Within LDA, a sheet of SnGeSe4 (P2/m) (2 layers) (remark: doubtful) is found to have a vacuum work function of 5.91 eV.

the (110) LaPtGe surface (I4_1md) (4.6 Å film) was studied in PBE, where its vacuum work function equals 3.06 eV.

The (11-20) surface of ZrRuN2 (R-3m) (6.6 Å film) was studied in PBEsol, where its vacuum work function equals 4.19 eV.

The (100) surface of WReCo2P2 (Pmn21) (7.6 Å film) was studied in PBE, where its vacuum work function equals 4.96 eV.

the (100) NbAs2 surface (C2/m) (12.3 Å film) was studied in PBE, where its vacuum work function equals 4.64 eV.

Within PBE, the (010) surface of Ru2Pt (Immm) (5.7 Å film) is found to have a vacuum work function of 4.90 eV.

the (010) ordered NiGe0.5Si0.5 surface (Pmc2_1) (16.9 Å film) was studied in r²SCAN, where its vacuum work function equals 4.38 eV.

the (010) ordered In0.5Ga0.5Sb surface (Cm) (5.8 Å film) was studied in PBE, where its vacuum work function equals 4.36 eV.

Within PBE, the (100) ZrGe surface (Pnma) (7.1 Å film) is found to have a vacuum work function of 2.79 eV.

Within PBE, the (001) B20 RhSi surface (4.7 Å film) is found to have a vacuum work function of 4.52 eV.

the (100) BaSi surface (Cmcm) (5.0 Å film) was studied in PBE, where its vacuum work function equals 2.31 eV.

the (11-20) MoN surface (P6_3/mmc) (4.2 Å film) was studied in PBEsol, where its vacuum work function equals 4.10 eV. In the lab, MoN (phase not stated) shows a work function of 5.33 eV (capacitor top electrode material).

Within LDA, the (001) Hf2Cd surface (I4/mmm) (6.9 Å film) is found to have a vacuum work function of 4.35 eV.

the (10-10) LiAg surface (R-3m) (5.1 Å film) was studied in PBE, where its vacuum work function equals 3.54 eV.

the (0001) RuIr2 surface (P-3m1) (20.1 Å film) was studied in PBEsol, where its vacuum work function equals 5.41 eV.

Within PBEsol, the (11-20) NiAs-type CrTe surface (4.0 Å film) is found to have a vacuum work function of 4.17 eV.